Formula; System; Theory; Remark; ¹⁷O quadrupolar coupling constant C_Q [MHz]
amorphous InGaZnO₄ generated with a cooling rate of 3 K/ps; "O atom (bonded to 1 In, 1 Ga and 2 Zn; 3.02 Å from the defect) at interstitial H (charge -1; as H on metal; nearest metals Zn at 1.6 Å, Ga at 2.0 Å, Zn at 2.2 Å, Zn at 2.8 Å and Ga at 2.9 Å)"; HSE06 on r2SCAN geometries; "such values missed their lab check; a learned potential made the glass; usually not the lowest form at this charge"; 1.74